Calculated properties

Q: What does DFT (r2SCAN) give for the (110) surface of FeIrAl2 (space group Fm-3m)?
A: The surface formation energy is 1.95 J/m².

Task: estimate the r²SCAN+rVV10 result for lithium orthotitanate (space group Cmcm, #63).
Answer: self-trapping energy EST for electrons 1.06 eV, self-trapped electron level depth 2.27 eV and E_CBM − E_level for an electron self-trapped on titanium 2.27 eV

Q: What does DFT (r2SCAN) give for the (010) face of Ba6O2SnZn (space group Pmma, #51)?
A: The ΔE_H* (r2SCAN) is -0.98 eV, the NH2 adsorption energy using the regularized-restored SCAN (r²SCAN) functional is -1.35 eV and the ΔE(H*) − ΔE(NH2*) computed with r2SCAN is 0.37 eV.

Task: estimate the r²SCAN+rVV10 result for KRbSe2 (space group P-62m, #189).
Answer: atomic volume 36.1 Å³ per atom

Task: estimate the DFT (r2SCAN) result for Zr2CO2 (space group P-3m1).
Answer: calculated band gap 1.05 eV

Task: estimate the r²SCAN+rVV10 result for La2HfTe5 (space group Pnma).
Answer: total magnetic moment per atom 0.00 Bohr magnetons per atom

Q: What does DFT (r2SCAN) give for In2S2Se (space group R3m, #160)?
A: The density is 4.75 g/cc, the decomposition energy ΔEd (compound minus competing phases) is 24 meV atom⁻¹ and the atomisation energy per atom is 3.37 eV atom⁻¹.

Task: estimate the r²SCAN+rVV10 result for Ba2BiI (space group C2/c, #15).
Answer: total magnetic moment per atom 0.00 Bohr magnetons per atom

Q: What does DFT (r2SCAN) give for the (130) face of Ga5Ir2Sc5 (space group Immm, #71) (remark: on (130), with the saddle 0.11 eV below the gas)?
A: The DFT-r2SCAN reaction barrier for H2 dissociation starting from the free molecule and clean surface is 0 eV.

Task: estimate the DFT (r2SCAN) result for Pd6SiSr2 (space group Fm-3m, #225).
Answer: density 8.38 g/cc, decomposition energy ΔEd (compound minus competing phases) 9 meV atom⁻¹, atomisation energy per atom 4.35 eV atom⁻¹ and density of states at the Fermi energy 0.35 per eV per atom

Task: estimate the r²SCAN+rVV10 result for O2Sc2W5 (space group I4/mmm, #139).
Answer: E_f -1.33 eV atom⁻¹

Q: What does hybrid DFT (HSE06) give for O4Pb2Zr (space group P42/mbc, #135)?
A: The calculated band gap is 3.33 eV.